Computed values

crystal	space group	functional	result
LiFeAlF6	P42nm	r2SCAN+U	mean Bader basin volume (Li) 3.0 Å³; mean Bader basin volume (Fe) 9.6 Å³; mean Bader basin volume (Al) 3.0 Å³; mean Bader basin volume (F) 13.1 Å³
Ba-Sr-Ga compound Ba8SrGa2	No. 12	r2SCAN meta-GGA	electrons per atom (filled shells, Ba 5p) 6.0; band centre from the Fermi level (filled shells, Ba 5p) -14.49 eV; electrons per atom (filled shells, Ga 4s) 1.7; band centre from the Fermi level (filled shells, Ga 4s) -5.34 eV; electrons per atom (filled shells, Ga 4p) 3.5; band centre from the Fermi level (filled shells, Ga 4p) -0.72 eV